Relaxed structures from a DFT study of In substituting for Cu at the (112)[1-10] symmetric tilt grain boundary in θ-CuAl2

They can include metastable forms and reference structures, such as a clean host or a free molecule. Learned potentials proposed many of the starting structures, and made any amorphous part.

A periodic cell (Al92Cu45In), relaxed in r2SCAN with the first 26 atoms held:
138
Lattice="8.4873 4.8752 0 0 9.7504 0 0 0 24.1337" pbc="T T T"
Cu 2.206 10.492 0.028
Al 5.259 6.214 0.235
Cu 5.397 8.657 0.212
Al 5.373 11.349 0.301
Al 1.018 3.475 0.866
Al 1.043 8.431 1.056
Cu 7.33 7.245 1.544
Cu 3.241 7.186 1.645
Cu 7.439 12.091 1.563
Cu 3.236 2.311 1.651
Al 3.938 4.649 1.85
Al 6.684 4.675 1.794
Al 3.839 9.618 1.832
Al 6.823 9.653 1.849
Cu 1.075 7.252 22.241
Cu 5.279 7.357 22.188
Al 4.603 9.841 22.171
Cu 5.276 12.266 22.185
Cu 1.073 2.346 22.286
Al 7.438 8.477 22.813
Al 7.352 13.242 23.09
Al 3.236 3.047 23.456
Al 3.141 7.976 23.458
Al 8.261 5.855 23.911
Al 8.46 10.733 23.936
Cu 2.489 5.522 24.067
Al 1.081 1.106 2.399
Al 1.128 5.876 2.383
Al 5.32 7.292 3.076
Al 5.342 12.125 3.069
Cu 7.446 6.039 3.733
Al 2.413 3.534 3.807
Cu 3.226 6.006 3.805
Al 2.431 8.404 3.814
Al 8.248 8.424 3.769
Cu 3.21 10.893 3.824
Cu 7.489 10.93 3.784
Al 8.252 13.327 3.759
Al 5.343 4.733 4.447
Al 5.342 9.611 4.437
Al 1.084 1.215 5.202
Al 1.111 6.091 5.199
Cu 7.461 4.84 5.826
Al 6.693 7.269 5.839
Cu 7.459 9.704 5.839
Al 6.684 12.161 5.835
Al 3.989 2.376 5.868
Cu 3.224 4.806 5.882
Al 3.99 7.253 5.884
Cu 3.213 9.683 5.886
Al 1.085 3.557 6.479
Al 1.094 8.44 6.494
Al 5.32 9.763 7.236
Al 5.346 4.926 7.274
Al 8.338 11.026 7.82
Al 8.237 6.117 7.919
Cu 7.458 8.482 7.915
Al 2.416 10.945 7.945
Cu 7.463 13.387 7.917
Cu 3.2 3.596 7.955
Al 2.494 6.071 7.958
Cu 3.221 8.483 7.984
Al 5.326 12.148 8.536
Al 5.346 7.226 8.658
Al 1.065 3.623 9.242
Al 1.079 8.714 9.262
Al 6.642 9.987 9.588
Al 6.721 4.933 9.854
Al 3.83 4.754 10.027
Al 3.783 9.732 10.05
Cu 3.18 2.362 10.101
Cu 3.229 7.265 10.134
Cu 7.408 7.376 10.216
Cu 7.426 12.276 10.191
Al 1.036 6.123 10.466
Al 1.113 1.344 10.979
Al 5.263 11.737 11.313
Al 5.287 6.391 11.47
Al 0.339 3.949 11.82
Al 0.306 8.707 11.826
In 6.037 9.034 11.965
Cu 6.392 4.104 12.168
Cu 2.942 5.851 12.183
Al 3.101 3.225 12.396
Al 3.146 8.319 12.374
Al 7.561 11.237 12.937
Al 7.489 6.188 13.136
Cu 1.05 2.555 13.689
Cu 1.182 7.377 13.697
Cu 5.254 12.269 13.711
Cu 5.254 7.407 13.788
Al 4.619 4.992 13.889
Al 1.709 9.951 13.865
Al 1.76 4.986 14.051
Al 4.359 9.991 14.064
Al 7.407 13.528 14.518
Al 7.43 8.726 14.553
Al 3.147 2.512 15.185
Al 3.175 7.344 15.248
Al 0.223 1.304 15.889
Cu 1.018 3.681 15.93
Cu 5.274 3.722 15.904
Al 0.237 6.207 15.904
Al 6.045 6.202 15.918
Cu 1.032 8.595 15.856
Cu 5.279 8.629 15.917
Al 6.075 11.079 15.891
Al 3.157 5.004 16.575
Al 3.132 9.9 16.588
Al 7.379 8.528 17.345
Al 7.389 13.399 17.315
Cu 1.015 9.783 17.947
Al 1.807 2.464 17.984
Cu 1.03 4.913 17.968
Cu 5.264 4.928 17.986
Al 1.788 7.353 17.966
Al 4.499 7.377 17.986
Cu 5.267 9.821 18.001
Al 4.505 12.246 17.982
Al 7.387 6.18 18.612
Al 7.393 11.06 18.616
Al 3.147 4.846 19.398
Al 3.14 9.73 19.386
Cu 1.007 1.23 20.034
Al 0.206 3.608 20.014
Cu 1.009 6.113 20.032
Al 0.219 8.495 20.02
Al 6.045 3.681 20.066
Cu 5.263 6.148 20.062
Al 6.036 8.563 20.081
Cu 5.268 11.012 20.083
Al 3.131 2.497 20.702
Al 3.135 7.388 20.694
Al 7.381 5.937 21.388
Al 7.396 10.926 21.412
Al 1.727 4.745 21.921
Al 1.755 9.654 21.935
Al 4.542 4.926 22.084

A periodic cell (Al92Cu45In), relaxed in r2SCAN with the first 26 atoms held:
138
Lattice="8.4873 4.8752 0 0 9.7504 0 0 0 24.1337" pbc="T T T"
Cu 2.206 10.492 0.028
Al 5.259 6.214 0.235
Cu 5.397 8.657 0.212
Al 5.373 11.349 0.301
Al 1.018 3.475 0.866
Al 1.043 8.431 1.056
Cu 7.33 7.245 1.544
Cu 3.241 7.186 1.645
Cu 7.439 12.091 1.563
Cu 3.236 2.311 1.651
Al 3.938 4.649 1.85
Al 6.684 4.675 1.794
Al 3.839 9.618 1.832
Al 6.823 9.653 1.849
Cu 1.075 7.252 22.241
Cu 5.279 7.357 22.188
Al 4.603 9.841 22.171
Cu 5.276 12.266 22.185
Cu 1.073 2.346 22.286
Al 7.438 8.477 22.813
Al 7.352 13.242 23.09
Al 3.236 3.047 23.456
Al 3.141 7.976 23.458
Al 8.261 5.855 23.911
Al 8.46 10.733 23.936
Cu 2.489 5.522 24.067
Al 1.082 1.106 2.396
Al 1.124 5.877 2.387
Al 5.317 7.292 3.079
Al 5.342 12.121 3.067
Cu 7.448 6.04 3.726
Al 2.41 3.531 3.811
Cu 3.218 6.001 3.806
Al 2.427 8.403 3.808
Al 8.245 8.425 3.776
Cu 3.212 10.895 3.822
Cu 7.482 10.924 3.791
Al 8.249 13.321 3.754
Al 5.337 4.73 4.424
Al 5.341 9.609 4.452
Al 1.085 1.218 5.196
Al 1.099 6.081 5.208
Cu 7.455 4.833 5.811
Al 6.693 7.272 5.833
Al 6.68 12.15 5.841
Al 3.985 2.374 5.885
Cu 3.202 4.796 5.891
Al 3.983 7.242 5.867
Cu 3.22 9.686 5.876
Cu 7.454 9.706 5.854
Al 1.085 3.561 6.51
Al 1.079 8.426 6.467
Al 5.316 4.886 7.201
Al 5.336 9.792 7.286
Al 8.309 6.129 7.846
Cu 3.185 8.456 7.932
Cu 7.461 8.497 7.928
Al 8.231 10.992 7.92
Cu 7.457 13.368 7.904
Cu 3.216 3.605 7.994
Al 2.403 6.06 7.958
Al 2.457 10.949 7.951
Al 5.308 7.263 8.537
Al 5.339 12.107 8.655
Al 1.064 8.717 9.222
Al 1.081 3.619 9.299
Al 6.554 5.081 9.568
Al 3.896 9.665 9.926
Al 6.728 9.821 9.86
Cu 3.216 2.334 10.127
Al 3.75 4.825 10.084
Cu 3.148 7.294 10.112
Cu 7.429 7.339 10.141
Cu 7.404 12.263 10.196
Al 1.029 6.073 10.614
Al 1.129 1.372 11.065
Al 5.32 6.817 11.318
Al 5.159 11.327 11.476
Al 0.084 3.859 11.848
Al 0.446 8.665 11.772
In 6.168 4.15 12
Cu 6.13 9.078 12.134
Cu 3.08 5.984 12.269
Al 3.277 8.443 12.322
Al 3.096 3.276 12.374
Al 7.53 11.133 12.944
Al 7.47 6.262 13.255
Cu 1.079 2.535 13.658
Cu 1.169 7.404 13.682
Cu 5.23 7.393 13.732
Cu 5.233 12.312 13.774
Al 1.593 4.989 13.893
Al 1.814 9.952 13.889
Al 4.556 9.966 13.987
Al 4.381 5.047 14.125
Al 7.359 8.768 14.498
Al 7.449 13.476 14.571
Al 3.136 2.506 15.19
Al 3.174 7.357 15.233
Al 0.259 1.307 15.879
Cu 0.998 3.708 15.88
Cu 5.293 3.726 15.941
Al 0.251 6.205 15.892
Al 6.077 6.213 15.914
Cu 1.07 8.594 15.861
Cu 5.272 8.618 15.918
Al 6.084 11.092 15.942
Al 3.129 5.011 16.597
Al 3.159 9.905 16.571
Al 7.381 8.531 17.315
Al 7.407 13.404 17.345
Cu 1.03 9.788 17.944
Al 1.798 2.475 17.959
Cu 1.022 4.913 17.955
Cu 5.266 4.938 17.997
Al 1.798 7.354 17.971
Al 4.506 7.38 17.993
Cu 5.27 9.819 18.005
Al 4.493 12.251 17.996
Al 7.394 6.192 18.608
Al 7.396 11.057 18.622
Al 3.147 4.85 19.402
Al 3.144 9.73 19.384
Cu 1.012 1.237 20.028
Al 0.21 3.612 20.007
Cu 1.013 6.111 20.03
Al 0.224 8.498 20.02
Al 6.049 3.683 20.072
Cu 5.27 6.15 20.067
Al 6.04 8.566 20.083
Cu 5.269 11.015 20.085
Al 3.132 2.501 20.701
Al 3.137 7.389 20.695
Al 7.389 5.937 21.387
Al 7.399 10.925 21.412
Al 1.727 4.745 21.922
Al 1.76 9.656 21.93
Al 4.544 4.927 22.087

A periodic cell (Al92Cu45In), relaxed in r2SCAN with the first 26 atoms held:
138
Lattice="8.4873 4.8752 0 0 9.7504 0 0 0 24.1337" pbc="T T T"
Cu 2.206 10.492 0.028
Al 5.259 6.214 0.235
Cu 5.397 8.657 0.212
Al 5.373 11.349 0.301
Al 1.018 3.475 0.866
Al 1.043 8.431 1.056
Cu 7.33 7.245 1.544
Cu 3.241 7.186 1.645
Cu 7.439 12.091 1.563
Cu 3.236 2.311 1.651
Al 3.938 4.649 1.85
Al 6.684 4.675 1.794
Al 3.839 9.618 1.832
Al 6.823 9.653 1.849
Cu 1.075 7.252 22.241
Cu 5.279 7.357 22.188
Al 4.603 9.841 22.171
Cu 5.276 12.266 22.185
Cu 1.073 2.346 22.286
Al 7.438 8.477 22.813
Al 7.352 13.242 23.09
Al 3.236 3.047 23.456
Al 3.141 7.976 23.458
Al 8.261 5.855 23.911
Al 8.46 10.733 23.936
Cu 2.489 5.522 24.067
Al 1.081 1.108 2.396
Al 1.126 5.875 2.387
Al 5.318 7.291 3.075
Al 5.343 12.111 3.069
Cu 7.445 6.034 3.727
Al 2.409 3.526 3.804
Cu 3.222 6.003 3.806
Al 2.431 8.403 3.816
Al 8.245 8.417 3.776
Cu 3.209 10.885 3.824
Cu 7.487 10.911 3.791
Al 8.254 13.307 3.751
Al 5.336 4.72 4.415
Al 5.345 9.603 4.459
Al 1.086 1.2 5.191
Al 1.102 6.074 5.206
Cu 7.454 4.803 5.796
Al 6.691 7.258 5.848
Al 6.681 12.13 5.837
Al 3.994 2.363 5.868
Cu 3.21 4.79 5.877
Al 3.987 7.249 5.869
Cu 3.225 9.682 5.893
Cu 7.458 9.678 5.86
Al 1.08 3.534 6.501
Al 1.094 8.419 6.502
Al 5.344 4.854 7.197
Al 5.348 9.746 7.303
Al 8.266 6.05 7.801
Al 2.448 6.078 7.93
Al 8.27 10.985 7.855
Cu 7.473 13.36 7.912
Cu 3.229 3.586 7.955
Cu 3.19 8.492 7.98
Cu 7.462 8.463 7.977
Al 2.448 10.95 7.962
Al 5.246 7.17 8.522
Al 5.339 12.097 8.59
Al 1.163 3.715 9.263
Al 1.069 8.851 9.306
Al 6.409 4.813 9.741
Al 6.718 9.975 9.818
Al 3.927 9.703 10.039
Cu 3.237 2.36 10.114
Al 3.716 4.803 10.056
Cu 3.217 7.304 10.125
Cu 7.401 12.341 10.229
Al 1.01 6.212 10.391
In 7.487 7.255 10.374
Al 1.437 1.331 11.352
Al 5.268 11.606 11.412
Al 5.178 6.476 11.545
Al 0.278 8.758 11.872
Al 0.368 4.178 11.958
Cu 6.184 9.13 12.057
Cu 6.353 4.156 12.153
Cu 2.792 5.881 12.162
Al 3.169 3.314 12.403
Al 3.235 8.355 12.361
Al 7.489 11.24 12.948
Al 7.462 6.193 13.284
Cu 1.102 2.562 13.683
Cu 1.187 7.387 13.691
Cu 5.255 12.354 13.74
Cu 5.32 7.508 13.765
Al 4.635 5.085 13.906
Al 1.863 9.952 13.946
Al 4.61 9.989 13.901
Al 1.858 5.021 14.15
Al 7.419 8.803 14.468
Al 7.433 13.511 14.521
Al 3.18 2.519 15.196
Al 3.214 7.382 15.224
Al 0.255 1.31 15.888
Cu 1.007 3.69 15.922
Cu 5.29 3.767 15.914
Al 0.228 6.222 15.903
Al 6.068 6.252 15.927
Cu 1.058 8.601 15.862
Cu 5.293 8.668 15.919
Al 6.065 11.123 15.914
Al 3.173 5.033 16.597
Al 3.163 9.913 16.569
Al 7.388 8.552 17.318
Al 7.403 13.418 17.318
Cu 1.031 9.794 17.947
Al 1.812 2.477 17.978
Cu 1.036 4.927 17.964
Cu 5.278 4.953 17.991
Al 1.799 7.361 17.967
Al 4.509 7.404 17.987
Cu 5.278 9.843 18.004
Al 4.506 12.272 17.986
Al 7.398 6.205 18.608
Al 7.401 11.075 18.62
Al 3.152 4.856 19.405
Al 3.146 9.739 19.383
Cu 1.011 1.24 20.031
Al 0.21 3.617 20.008
Cu 1.014 6.12 20.034
Al 0.223 8.503 20.017
Al 6.051 3.69 20.07
Cu 5.269 6.16 20.062
Al 6.041 8.575 20.084
Cu 5.27 11.024 20.083
Al 3.133 2.505 20.703
Al 3.138 7.397 20.694
Al 7.386 5.935 21.387
Al 7.399 10.925 21.413
Al 1.727 4.747 21.922
Al 1.759 9.657 21.932
Al 4.54 4.929 22.082

A periodic cell (Al92Cu45In), relaxed in r2SCAN with the first 26 atoms held:
138
Lattice="8.4873 4.8752 0 0 9.7504 0 0 0 24.1337" pbc="T T T"
Cu 2.206 10.492 0.028
Al 5.259 6.214 0.235
Cu 5.397 8.657 0.212
Al 5.373 11.349 0.301
Al 1.018 3.475 0.866
Al 1.043 8.431 1.056
Cu 7.33 7.245 1.544
Cu 3.241 7.186 1.645
Cu 7.439 12.091 1.563
Cu 3.236 2.311 1.651
Al 3.938 4.649 1.85
Al 6.684 4.675 1.794
Al 3.839 9.618 1.832
Al 6.823 9.653 1.849
Cu 1.075 7.252 22.241
Cu 5.279 7.357 22.188
Al 4.603 9.841 22.171
Cu 5.276 12.266 22.185
Cu 1.073 2.346 22.286
Al 7.438 8.477 22.813
Al 7.352 13.242 23.09
Al 3.236 3.047 23.456
Al 3.141 7.976 23.458
Al 8.261 5.855 23.911
Al 8.46 10.733 23.936
Cu 2.489 5.522 24.067
Al 1.086 1.108 2.398
Al 1.129 5.873 2.385
Al 5.321 7.299 3.076
Al 5.346 12.128 3.069
Cu 7.451 6.048 3.727
Al 2.415 3.536 3.812
Cu 3.226 6.007 3.806
Al 2.436 8.408 3.815
Al 8.252 8.43 3.776
Cu 3.218 10.898 3.821
Cu 7.491 10.93 3.788
Al 8.257 13.33 3.754
Al 5.345 4.74 4.436
Al 5.352 9.615 4.45
Al 1.094 1.23 5.199
Al 1.111 6.094 5.205
Cu 7.468 4.854 5.81
Al 6.712 7.284 5.85
Al 6.688 12.17 5.828
Al 3.996 2.382 5.879
Cu 3.218 4.809 5.886
Al 4.005 7.253 5.871
Cu 3.234 9.696 5.878
Cu 7.468 9.713 5.851
Al 1.093 3.562 6.513
Al 1.103 8.45 6.479
Al 5.342 4.919 7.244
Al 5.361 9.777 7.285
Al 8.264 6.14 7.903
Cu 3.233 8.482 7.941
Cu 7.478 8.512 7.943
Al 2.449 10.955 7.946
Al 8.271 11.034 7.86
Cu 7.476 13.414 7.883
Cu 3.219 3.614 7.97
Al 2.453 6.073 7.951
Al 5.361 7.245 8.602
Al 5.354 12.129 8.575
Al 1.11 8.758 9.245
Al 1.086 3.631 9.302
Al 6.629 4.993 9.755
Al 6.827 9.902 9.843
Al 4.01 9.719 9.926
Al 3.859 4.783 10.05
Cu 3.24 2.344 10.082
Cu 3.209 7.294 10.078
Cu 7.399 12.337 10.116
Cu 7.41 7.38 10.228
Al 1.025 6.149 10.45
Al 1.178 1.484 11.067
Al 5.295 6.637 11.38
Al 5.306 11.585 11.37
Al 0.092 8.974 11.668
Al 0.076 4.03 11.898
Cu 6.178 4.189 12.035
Cu 5.995 9.077 11.964
Cu 3.008 5.896 12.166
Al 3.39 8.46 12.234
Al 3.141 3.247 12.336
Al 7.435 6.273 12.997
Al 7.156 10.948 13.312
In 1.087 7.27 13.426
Cu 1.05 2.556 13.623
Cu 5.238 7.46 13.738
Cu 5.203 12.36 13.719
Al 1.856 10.02 13.809
Al 4.635 5.061 13.887
Al 4.558 9.971 13.971
Al 1.908 4.833 14.098
Al 7.388 8.578 14.547
Al 7.285 13.676 14.481
Al 3.149 2.476 15.184
Al 3.245 7.322 15.355
Al 0.237 1.255 15.822
Cu 1.023 8.564 15.768
Cu 0.987 3.637 15.929
Cu 5.24 3.741 15.922
Al 6.051 6.22 15.922
Cu 5.279 8.63 15.932
Al 6.043 11.114 15.942
Al 0.206 6.115 15.959
Al 3.126 9.882 16.549
Al 3.13 4.967 16.611
Al 7.389 13.383 17.283
Al 7.367 8.51 17.358
Al 1.773 7.337 17.939
Cu 1.006 9.757 17.912
Al 1.785 2.427 17.97
Cu 1.021 4.876 17.987
Cu 5.255 4.928 17.996
Al 4.487 7.383 18.009
Cu 5.257 9.823 18.004
Al 4.471 12.254 18.001
Al 7.386 6.159 18.604
Al 7.39 11.059 18.627
Al 3.142 4.841 19.419
Al 3.125 9.722 19.369
Cu 1.001 1.212 20.024
Al 0.204 3.591 20.026
Cu 1.01 6.11 20.033
Al 0.219 8.489 20.005
Al 6.046 3.677 20.067
Cu 5.262 6.148 20.064
Al 6.034 8.565 20.085
Cu 5.265 11.012 20.082
Al 3.125 2.485 20.705
Al 3.134 7.389 20.696
Al 7.383 5.934 21.386
Al 7.397 10.926 21.413
Al 1.726 4.744 21.924
Al 1.757 9.652 21.929
Al 4.542 4.927 22.086

A periodic cell (Al92Cu45In), relaxed in r2SCAN with the first 26 atoms held:
138
Lattice="8.4873 4.8752 0 0 9.7504 0 0 0 24.1337" pbc="T T T"
Cu 2.206 10.492 0.028
Al 5.259 6.214 0.235
Cu 5.397 8.657 0.212
Al 5.373 11.349 0.301
Al 1.018 3.475 0.866
Al 1.043 8.431 1.056
Cu 7.33 7.245 1.544
Cu 3.241 7.186 1.645
Cu 7.439 12.091 1.563
Cu 3.236 2.311 1.651
Al 3.938 4.649 1.85
Al 6.684 4.675 1.794
Al 3.839 9.618 1.832
Al 6.823 9.653 1.849
Cu 1.075 7.252 22.241
Cu 5.279 7.357 22.188
Al 4.603 9.841 22.171
Cu 5.276 12.266 22.185
Cu 1.073 2.346 22.286
Al 7.438 8.477 22.813
Al 7.352 13.242 23.09
Al 3.236 3.047 23.456
Al 3.141 7.976 23.458
Al 8.261 5.855 23.911
Al 8.46 10.733 23.936
Cu 2.489 5.522 24.067
Al 1.082 1.106 2.4
Al 1.124 5.881 2.385
Al 5.319 7.28 3.077
Al 5.339 12.127 3.067
Cu 7.446 6.026 3.731
Al 2.412 3.537 3.815
Cu 3.219 5.999 3.807
Al 2.425 8.401 3.811
Al 8.248 8.409 3.766
Cu 3.21 10.894 3.825
Cu 7.479 10.926 3.784
Al 8.249 13.319 3.764
Al 5.333 9.6 4.429
Al 5.34 4.732 4.453
Al 1.08 1.209 5.202
Al 1.101 6.082 5.198
Cu 7.462 4.822 5.837
Al 6.686 7.249 5.832
Cu 7.45 9.673 5.819
Al 3.982 2.391 5.864
Cu 3.216 4.815 5.903
Al 3.98 7.244 5.881
Cu 3.206 9.683 5.88
Al 6.683 12.145 5.851
Al 1.098 3.557 6.514
Al 1.076 8.413 6.515
Al 5.332 9.721 7.228
Al 5.346 4.901 7.275
Al 8.266 10.92 7.812
Al 8.275 6.118 7.883
Cu 7.483 8.479 7.916
Al 2.431 11 7.927
Cu 3.192 3.654 8.005
Al 2.422 6.084 8.007
Cu 3.185 8.468 7.95
Cu 7.465 13.368 7.954
Al 5.227 12.062 8.482
Al 5.32 7.243 8.587
Al 1.081 3.843 9.349
Al 1.141 8.885 9.309
Al 6.648 5.092 9.782
Al 6.479 9.66 9.765
Al 3.793 9.746 9.953
Cu 3.233 2.426 10.126
Al 3.89 4.856 10.12
Cu 3.212 7.306 10.133
Cu 7.484 7.391 10.168
In 7.407 12.173 10.294
Al 1.191 1.488 11.08
Al 1.25 6.164 11.115
Al 5.389 6.786 11.367
Al 5.107 11.377 11.548
Al 0.064 3.935 11.885
Al 0.307 8.936 11.939
Cu 6.269 4.223 12.086
Cu 6.146 9.117 12.155
Al 3.273 8.515 12.298
Al 3.177 3.363 12.385
Cu 3.27 6.079 12.43
Al 7.471 6.258 13.105
Al 7.46 11.087 13.253
Cu 1.107 2.566 13.643
Cu 1.18 7.413 13.617
Cu 5.243 7.43 13.737
Cu 5.288 12.349 13.759
Al 1.717 5.007 13.938
Al 1.883 9.998 13.938
Al 4.707 5.005 13.992
Al 4.595 9.986 14.001
Al 7.386 8.658 14.527
Al 7.416 13.588 14.493
Al 3.176 2.521 15.186
Al 3.181 7.338 15.182
Cu 1.057 8.602 15.827
Al 0.261 1.321 15.857
Cu 1.033 3.715 15.884
Al 0.276 6.214 15.883
Cu 5.274 8.617 15.924
Al 6.102 11.106 15.949
Cu 5.297 3.736 15.957
Al 6.086 6.233 15.95
Al 3.162 5.026 16.571
Al 3.161 9.901 16.564
Al 7.396 8.54 17.323
Al 7.422 13.413 17.31
Cu 1.035 9.794 17.931
Al 1.802 2.475 17.955
Cu 1.034 4.92 17.951
Cu 5.278 4.941 18.009
Al 1.799 7.362 17.953
Al 4.5 7.382 17.998
Cu 5.276 9.822 18.002
Al 4.498 12.258 18.001
Al 7.403 6.195 18.609
Al 7.402 11.069 18.617
Al 3.15 4.856 19.394
Al 3.145 9.73 19.381
Cu 1.017 1.237 20.025
Al 0.215 3.615 20.004
Cu 1.016 6.116 20.025
Al 0.231 8.501 20.008
Al 6.057 3.683 20.077
Cu 5.275 6.154 20.071
Al 6.044 8.568 20.083
Cu 5.273 11.016 20.082
Al 3.135 2.503 20.699
Al 3.138 7.393 20.696
Al 7.393 5.937 21.387
Al 7.403 10.924 21.41
Al 1.728 4.747 21.919
Al 1.761 9.657 21.93
Al 4.543 4.927 22.085

A periodic cell (Al92Cu45In), relaxed in r2SCAN with the first 26 atoms held:
138
Lattice="8.4873 4.8752 0 0 9.7504 0 0 0 24.1337" pbc="T T T"
Cu 2.206 10.492 0.028
Al 5.259 6.214 0.235
Cu 5.397 8.657 0.212
Al 5.373 11.349 0.301
Al 1.018 3.475 0.866
Al 1.043 8.431 1.056
Cu 7.33 7.245 1.544
Cu 3.241 7.186 1.645
Cu 7.439 12.091 1.563
Cu 3.236 2.311 1.651
Al 3.938 4.649 1.85
Al 6.684 4.675 1.794
Al 3.839 9.618 1.832
Al 6.823 9.653 1.849
Cu 1.075 7.252 22.241
Cu 5.279 7.357 22.188
Al 4.603 9.841 22.171
Cu 5.276 12.266 22.185
Cu 1.073 2.346 22.286
Al 7.438 8.477 22.813
Al 7.352 13.242 23.09
Al 3.236 3.047 23.456
Al 3.141 7.976 23.458
Al 8.261 5.855 23.911
Al 8.46 10.733 23.936
Cu 2.489 5.522 24.067
Al 1.09 1.105 2.391
Al 1.134 5.877 2.384
Al 5.322 7.283 3.074
Al 5.348 12.128 3.063
Cu 7.456 6.037 3.725
Al 2.422 3.529 3.82
Cu 3.23 5.99 3.805
Al 2.434 8.388 3.807
Al 8.259 8.425 3.763
Cu 3.226 10.893 3.819
Cu 7.495 10.933 3.78
Al 8.26 13.328 3.753
Al 5.361 9.606 4.431
Al 5.345 4.734 4.451
Al 1.094 1.209 5.172
Al 1.122 6.086 5.202
Cu 7.47 4.844 5.816
Al 6.696 7.28 5.814
Cu 3.256 9.641 5.844
Cu 7.471 9.718 5.83
Al 6.695 12.175 5.823
Al 4.015 2.374 5.882
Cu 3.224 4.79 5.904
Al 4.006 7.22 5.878
Al 1.109 3.548 6.509
Al 1.107 8.443 6.511
Al 5.349 4.884 7.282
Al 5.345 9.765 7.277
Al 2.404 10.873 7.763
Al 8.286 11.056 7.833
Al 8.264 6.15 7.868
Cu 7.473 8.521 7.882
Cu 7.513 13.44 7.914
Cu 3.216 3.595 8.031
Al 2.463 6.077 7.956
Cu 3.209 8.47 7.964
Al 5.44 12.123 8.527
Al 5.348 7.223 8.554
Al 0.988 4.084 9.286
Al 1.104 8.783 9.412
Al 6.842 9.918 9.832
Al 6.784 5.027 9.867
Al 3.982 4.921 10.048
Al 4.21 9.519 9.981
Cu 3.133 7.282 10.116
Cu 7.444 7.444 10.052
Cu 7.467 12.289 10.058
In 2.977 2.181 10.205
Al 1.017 6.292 11.071
Al 0.701 1.292 11.27
Al 5.383 6.926 11.316
Al 5.458 11.676 11.422
Al 8.438 8.784 11.873
Cu 5.732 4.454 12.017
Al 8.241 13.562 11.988
Cu 5.964 9.261 12.051
Cu 3.234 5.989 12.309
Al 3.168 8.451 12.289
Al 3.24 3.411 12.52
Al 7.29 6.143 13.347
Al 7.387 11.04 13.311
Cu 0.996 2.538 13.622
Cu 1.066 7.415 13.611
Cu 5.171 7.475 13.705
Al 1.683 9.932 13.832
Cu 5.253 12.384 13.771
Al 1.583 5.005 13.856
Al 4.461 10.026 13.968
Al 4.497 5.089 14.173
Al 7.314 8.646 14.528
Al 7.351 13.519 14.615
Al 3.109 2.507 15.182
Al 3.115 7.355 15.177
Cu 1.025 8.588 15.845
Al 0.244 1.31 15.872
Cu 0.988 3.711 15.865
Al 0.238 6.197 15.886
Cu 5.213 8.631 15.913
Al 6.04 11.091 15.941
Cu 5.256 3.722 15.995
Al 6.061 6.256 15.997
Al 3.116 9.907 16.55
Al 3.11 5.029 16.59
Al 7.354 8.541 17.319
Al 7.386 13.406 17.366
Cu 1 4.91 17.949
Cu 1.008 9.791 17.938
Al 1.772 2.476 17.951
Cu 5.244 4.948 18.027
Al 1.767 7.355 17.956
Al 4.462 7.389 18.008
Cu 5.24 9.822 18.003
Al 4.459 12.256 18.022
Al 7.379 6.201 18.622
Al 7.375 11.056 18.622
Al 3.127 4.855 19.404
Al 3.122 9.732 19.38
Cu 1 1.239 20.028
Al 0.198 3.613 20.009
Cu 0.999 6.114 20.024
Al 0.216 8.501 20.021
Al 6.04 3.686 20.082
Cu 5.255 6.157 20.08
Al 6.026 8.569 20.078
Cu 5.258 11.015 20.084
Al 3.124 2.502 20.703
Al 3.125 7.394 20.698
Al 7.382 5.934 21.394
Al 7.393 10.922 21.414
Al 1.723 4.747 21.919
Al 1.763 9.658 21.927
Al 4.532 4.93 22.093
